Computed values

Q: What does DD-PBE0 on HSE06 geometries give for Ga on Hf's site next to Sc on Hf's site in HfZrO4 (space group Pc) (polar orthorhombic phase, Hf and Zr in alternate (001) planes, charge -1, spin 1/2, about C1 symmetry, nucleus: Zr with 7 O at 2.02 to 2.34 Å, 2.34 Å from the atom with the most spin) (remark: this charge is never the stable one; the isotropic part lacks core polarization)?
A: The ⁹¹Zr anisotropic hyperfine coupling constant b (A∥ = a + 2b) is -0.39 MHz.

Q: What does PBEsol on HSE06 geometries give for Cl on O's site next to a vacancy of O in monoclinic ZrO2 (space group P21/c) (charge 0, spin 1/2, on the O site with 3 Zr at a mean 2.09 Å and the O site with 3 Zr at a mean 2.09 Å, about C1 symmetry, nucleus: Zr with 7 O at 2.06 to 2.25 Å, 3.36 Å from the atom with the most spin) (remark: hardly checked against measurements for such a metal; the orbital term is left out, and may be large; the isotropic part lacks core polarization)?
A: The ⁹¹Zr anisotropic hyperfine coupling constant b (A∥ = a + 2b) is 0.97 MHz.

Task: estimate the PBEsol on HSE06 geometries result for a pair made of Zr on the Al site and a N vacancy (Zr_Al–V_N) in AlN (charge +1, spin 1/2, about Cs symmetry, nucleus: Zr with 4 N at 2.04 to 2.79 Å, part of the defect and with the most spin) (remark: hardly checked against measurements for such a metal; the orbital term is left out, and may be large; the isotropic part lacks core polarization).
Answer: ⁹¹Zr anisotropic hyperfine coupling constant b (A∥ = a + 2b) 16.3 MHz